Q: What does hybrid DFT (HSE06) give for Ba2CuF7 [C2/c, no. 15]?
A: The optical dielectric constant is 2.51, the refractive index is 1.58, the birefringence magnitude is 0.158, the sub-bandgap reflectance is 0.051 and the optical polarizability is 12.6 Å³ per formula unit.

Q: What does hybrid DFT (HSE06) give for BiMgF6 [R-3, no. 148]?
A: The optical dielectric constant is 2.47, the refractive index is 1.57, the birefringence magnitude is 0.007, the sub-bandgap reflectance is 0.050 and the optical polarizability is 8.97 Å³ per formula unit.

Q: What does hybrid DFT (HSE06) give for CaMgSe2 [R-3m, no. 166]?
A: The optical dielectric constant is 5.43, the refractive index is 2.33, the birefringence magnitude is 0.007, the sub-bandgap reflectance is 0.160 and the optical polarizability is 13.2 Å³ per formula unit.

Task: estimate the DFT (r2SCAN) result for PN2H [P2/c, no. 13].
Answer: optical dielectric constant 3.65, ε0 − ε∞ 5.12, refractive index 1.91, birefringence magnitude 0.061, sub-bandgap reflectance 0.098 and optical polarizability 4.17 Å³ per formula unit